* aqueous conversion of [WO2(C2H2O3)(OH)]⁻ (distorted square pyramidal, singlet, ligand bound by 1 alcohol O and 1 carboxyl O) to [WO(C2H2O3)(OH)3]⁻ (octahedral, singlet, ligand bound by 1 alcohol O and 1 carboxyl O), balanced by liquid water; ligand, in any protonation state: glycolate: LC-ωPBE-D3(BJ)/SMD//B3LYP-D4 with no outer waters (remark: not checked against measurements) standard ΔG at 25 °C 22.9 kJ/mol
* aqueous conversion of [Sr(C4H4O6)(OH)(H2O)5]⁻ (dodecahedral, singlet, ligand bound by 2 carboxyl O, protonated at alcohol O ×2) to [Sr(C4H4O6)(OH)(H2O)3]⁻ (capped trigonal prismatic, singlet, ligand bound by 2 alcohol OH and 1 carboxyl O, protonated at coordinated alcohol O ×2), balanced by liquid water; ligand, in any protonation state: L-tartrate: ωB97M-V/SMD//B3LYP-D4 with 12 explicit outer waters and a learned potential's vibrations (remark: not checked against measurements; unsure by about 10 kJ/mol) standard ΔG at 25 °C 2.0 kJ/mol
* aqueous conversion of [Ca(SO4)(OH)(H2O)5]⁻ (capped trigonal prismatic, singlet, ligand bound by 1 sulfuryl O) to [Ca(SO4)(OH)(H2O)5]⁻ (pentagonal bipyramidal, singlet, ligand bound by 1 sulfuryl O), ligand, in any protonation state: sulfate: ωB97M-V/SMD//B3LYP-D4 with 12 explicit outer waters and a learned potential's vibrations (remark: not checked against measurements; unsure by about 10 kJ/mol) standard ΔG at 25 °C 14.0 kJ/mol
* aqueous conversion of [Y(SO4)(OH)(H2O)6] (dodecahedral, singlet, ligand bound by 1 sulfuryl O) to [Y(SO4)(OH)(H2O)5] (pentagonal bipyramidal, singlet, ligand bound by 1 sulfuryl O), balanced by liquid water; ligand, in any protonation state: sulfate: ωB97M-V/SMD//B3LYP-D4 with no outer waters (remark: not checked against measurements) standard ΔG at 25 °C 13.0 kJ/mol